According to vdW-DF2, SnNiSrH (P4/nmm) ((100)-plane biaxial strain: +2.4%, cell clamped out of plane) has a density of states within about 0.2 eV of the Fermi energy of 0.343 states/eV per atom.